{"compound": "FePdAs", "space_group": "P21/m, monoclinic", "method": "DFT-r2SCAN", "logarithmic volume derivative of the magnetic moment": 1.01, "B [GPa]": 126}
{"compound": "Mn4GaSe8", "space_group": "F-43m, cubic", "method": "DFT-r2SCAN", "logarithmic volume derivative of the magnetic moment": 0.49, "B [GPa]": 50.9}
{"compound": "Fe3Co3Si2", "space_group": "R3m, rhombohedral", "method": "DFT-r2SCAN", "logarithmic volume derivative of the magnetic moment": 0.28, "B [GPa]": 241}
{"compound": "Sc6PtTe2", "space_group": "P-62m", "method": "DFT-r2SCAN", "logarithmic volume derivative of the magnetic moment": 1.75, "B [GPa]": 79.8}
{"compound": "MgCoNi2C", "space_group": "P4/mmm, tetragonal", "method": "DFT-r2SCAN", "logarithmic volume derivative of the magnetic moment": 1.51, "B [GPa]": 181}
{"compound": "ZnCrSnS4", "space_group": "Imma", "method": "DFT-r2SCAN", "logarithmic volume derivative of the magnetic moment": 0.95, "B [GPa]": 75.4}
{"compound": "Mn2RhIr", "space_group": "I4/mmm, tetragonal", "method": "DFT-r2SCAN", "logarithmic volume derivative of the magnetic moment": 0.89, "B [GPa]": 196}
{"compound": "Ta6Cr5Mn", "space_group": "Immm, orthorhombic", "method": "DFT-r2SCAN", "logarithmic volume derivative of the magnetic moment": 3.40, "B [GPa]": 211}
{"compound": "La2CrB10", "space_group": "Pbam, orthorhombic", "method": "DFT-r2SCAN", "logarithmic volume derivative of the magnetic moment": 0.76, "B [GPa]": 175}
{"compound": "FePtCu2", "space_group": "I-4m2, tetragonal", "method": "DFT-r2SCAN", "logarithmic volume derivative of the magnetic moment": 0.30, "B [GPa]": 188}
{"compound": "Fe8Si2B3", "space_group": "Pmmn, orthorhombic", "method": "DFT-r2SCAN", "logarithmic volume derivative of the magnetic moment": 1.01, "B [GPa]": 203}
{"compound": "NbV2Mo", "space_group": "P4/mmm", "method": "DFT-r2SCAN", "logarithmic volume derivative of the magnetic moment": 10.9, "B [GPa]": 187}
{"compound": "VCr4Ga", "space_group": "C2/m", "method": "DFT-r2SCAN", "logarithmic volume derivative of the magnetic moment": 1.68, "B [GPa]": 111}
{"compound": "MgTi2MnIr2Al2", "space_group": "P-4m2, tetragonal", "method": "DFT-r2SCAN", "logarithmic volume derivative of the magnetic moment": 0.70, "B [GPa]": 163}
{"compound": "Mn2FeB2", "space_group": "P4/mbm, tetragonal", "method": "DFT-r2SCAN", "logarithmic volume derivative of the magnetic moment": 1.13, "B [GPa]": 226}
{"compound": "Y2Co2SnGeC", "space_group": "Cm, monoclinic", "method": "DFT-r2SCAN", "logarithmic volume derivative of the magnetic moment": 3.13, "B [GPa]": 105}
{"compound": "CaCuRhO4", "space_group": "Imma, orthorhombic", "method": "DFT-r2SCAN", "logarithmic volume derivative of the magnetic moment": 3.38, "B [GPa]": 117}
{"compound": "CrSbS2", "space_group": "P21/m, monoclinic", "method": "DFT-r2SCAN", "logarithmic volume derivative of the magnetic moment": 0.40, "B [GPa]": 61.4}
{"compound": "Ti12GaAl3", "space_group": "Pmmm, orthorhombic", "method": "DFT-r2SCAN", "logarithmic volume derivative of the magnetic moment": 2.58, "B [GPa]": 112}
{"compound": "Sc4CoNi2Rh", "space_group": "R-3m, rhombohedral", "method": "DFT-r2SCAN", "logarithmic volume derivative of the magnetic moment": 2.99, "B [GPa]": 111}
{"compound": "Sc8Te", "space_group": "I4/mmm, tetragonal", "method": "DFT-r2SCAN", "logarithmic volume derivative of the magnetic moment": 0.87, "B [GPa]": 57.7}
{"compound": "LaCo2Ni3", "space_group": "Pmma, orthorhombic", "method": "DFT-r2SCAN", "logarithmic volume derivative of the magnetic moment": 0.70, "B [GPa]": 120}
{"compound": "Gd3Ni6Ga2", "space_group": "Im-3m", "method": "DFT-r2SCAN", "logarithmic volume derivative of the magnetic moment": 0.05, "B [GPa]": 108}
{"compound": "Ag4AuF5", "space_group": "Immm, orthorhombic", "method": "DFT-r2SCAN", "logarithmic volume derivative of the magnetic moment": -1.14, "B [GPa]": 54.0}